formula	system	theory	remark	result
freestanding ZrO₂ membrane with (110) faces and 7 cation layers, derived from the monoclinic P21/c polymorph	pristine surface	r²SCAN+rVV10	not checked against measurements	CN_eff (cation layer 1 from the higher-E_vac side) 4.5; CN_eff (cation layer 2 from the higher-E_vac side) 6.6; CN_eff (cation layer 3 from the higher-E_vac side) 6.7; CN_eff (cation layer 4 from the higher-E_vac side) 6.6; CN_eff (cation layer 5 from the higher-E_vac side) 6.7; CN_eff (cation layer 6 from the higher-E_vac side) 6.5
freestanding HfO₂ membrane with (110) faces and 8 cation layers, derived from the monoclinic P21/c polymorph	surface loading of 3 NH₃ for every 38 Å² of each face	r²SCAN+rVV10	not checked against measurements	effective CN in cation plane 1, numbered from the surface inward and averaged over both faces 6.4; effective CN in cation plane 2, numbered from the surface inward and averaged over both faces 6.8; effective CN in cation plane 3, numbered from the surface inward and averaged over both faces 6.7; effective CN in cation plane 4, numbered from the surface inward and averaged over both faces 6.8